DFT results

compound	space group	system	functional	remark	result
Cu3AuAg2Zn8	Pm	at 10 GPa	WC	doubtful: the cell's symmetry or starting geometry may have kept it from a lower structure	DOS within ~0.4 eV of E$_F$ 0.220 states/eV per atom
PdAgNi$_8$La$_4$Sb$_6$	I-42m	-	PBEsol	-	DOS within ~0.4 eV of E$_F$ 0.615 states/eV per atom
Ni$_2$Cr	Fmmm	-	MS1	-	DOS within ~0.4 eV of E$_F$ 0.719 states/eV per atom; electron spin polarization in an energy window around E$_F$ -1.83 %; largest local spin magnetic moment μ$_{spin}$ 2.243 μB
TiZrN$_2$	P3m1	-	WC	-	DOS within ~0.4 eV of E$_F$ 0.374 states/eV per atom
PtSnTe$_4$	Imma	-	LDA+SOC	doubtful	DOS within ~0.4 eV of E$_F$ 0.441 states/eV per atom
Nb$_3$TiS$_8$	P-3m1	-	GFN1-xTB (tight binding)	doubtful: it relaxed to a cell whose proportions differ from the given one's by over 8%	DOS within ~0.4 eV of E$_F$ 1.008 states/eV per atom
W$_3$TaSe$_8$	P-6m2	biaxial ε$_∥$ = +0.8%, (0001) plane	LDA	-	DOS within ~0.4 eV of E$_F$ 0.208 states/eV per atom
Ni$_6$Pd$_2$CoFe$_3$	P4mm	biaxial ε$_∥$ = +1.5%, (110) plane	HSEsol	-	DOS within ~0.4 eV of E$_F$ 0.281 states/eV per atom; electron spin polarization in an energy window around E$_F$ -23.97 %; largest local spin magnetic moment μ$_{spin}$ 3.577 μB
WAs	Cmcm	biaxial ε$_∥$ = +1.5%, (001) plane	r2SCAN	-	DOS within ~0.4 eV of E$_F$ 0.510 states/eV per atom; E$_{strain}$ 6.399 meV/atom; mean in-plane stress σ$_∥$ (positive = tensile) 4.232 GPa
Ta2W3TiC6	P4mm	-	r2SCAN	-	DOS within ~0.4 eV of E$_F$ 0.383 states/eV per atom
orthorhombic TiMnAgTe₄	#74	-	PBEsol	-	DOS within ~0.4 eV of E$_F$ 0.578 states/eV per atom; largest local spin magnetic moment μ$_{spin}$ 3.507 μB
PbSi6C3Ge4	Cm	-	LDA	-	DOS within ~0.4 eV of E$_F$ 0.188 states/eV per atom